Simulation summary

AuBI4 in P-42c | r2SCAN+rVV10 | ΔEf: 0.0 eV atom⁻¹
BaGeTeO6 in P312 | r²SCAN | D_calc: 5.44 g/cm³ | E_hull (compound itself excluded from the hull): -55 meV atom⁻¹ | atomisation energy per atom: 4.76 eV atom⁻¹
HfSSe in P3m1 | HSE06 | calculated band gap Eg: 1.5 eV
N2STh2 in P-3m1 | r²SCAN | me*: 0.73 m0
CuInGeS4 in I-4 | r2SCAN+rVV10 | static k value: 10
NaSb2Sn2 in R-3m | vdW-DF-cx | magnetization M: 0.0 μB/atom
Rh7Zr13 in P3m1 | r²SCAN | D_calc: 7.85 g/cm³ | E_hull (compound itself excluded from the hull): 42 meV atom⁻¹ | atomisation energy per atom: 6.18 eV atom⁻¹ | electronic DOS g(EF): 1.00 per eV per atom
CsMo4S8 in P-1 | r2SCAN+rVV10 | V/N: 24 Å³ per atom
AsCd2Na2Sn in P4mm | r²SCAN | intrinsic resistivity at 300 K: 31 uOhm cm
Na2P2Si in Ibam, temperature: 300 | Boltzmann equation in PET-MAD, on a structure that the potential relaxed and DFT didn't | average κL at 300 K (MLIP, BTE): 2.01 W m⁻¹ K⁻¹ | κL along the highest-κL direction (BTE, MLIP, 300 K): 2.88 W m⁻¹ K⁻¹ | lattice contribution to the thermal conductivity at 300 K, minimized over direction (Boltzmann equation, ML interatomic potential): 1.50 W m⁻¹ K⁻¹ | max-to-min anisotropy ratio of the phonon thermal conductivity at 300 K from BTE calculations with a machine-learned force field: 1.92 | average lattice thermal conductivity without isotope scattering at 300 K from the Boltzmann transport equation with a machine-learned interatomic potential: 2.03 W m⁻¹ K⁻¹ | mean frequency-normalised phonon linewidth at 300 K from MLIP-based Boltzmann transport: 4.4 %
ordered In0.25Ga0.75As0.25P0.75 in Cm | r2SCAN+rVV10, averaged at 300 K | ⟨mh*⟩: 0.31 m0
KRh2P2 in I4/mmm | r2SCAN, from the optical spectrum | plasma frequency of the Drude term: 3.51 eV
Cl5Cs3Hg in I4/mcm | r²SCAN | calculated band gap Eg: 3.1 eV
Tl4HgI4Br2 in P4/mnc | r²SCAN | magnetization M: 0.0 μB/atom
KNO2 in Cm | r²SCAN | ΔEf: -1.0 eV atom⁻¹; vs observed: formation enthalpy = -370.2 kJ/mol (monoclinic, 298 K)
metaarsenous acid in Pna21 | the Bethe-Salpeter equation (on r2SCAN's bands) | total oscillator strength f_tot of the first bright exciton: 2.83 per nm³ | singlet–triplet exchange splitting of the lowest exciton: 818.7 meV | polarization-maximized oscillator strength of the lowest bright excitonic transition: 8.5 per nm³ | Eb^BSE (lowest singlet exciton): 1.064 eV | energy offset ΔE of the lowest optically bright exciton from the lowest singlet state: 0.000 meV | energy difference ΔE between the first non-dark singlet state and the lowest singlet state: 0.000 meV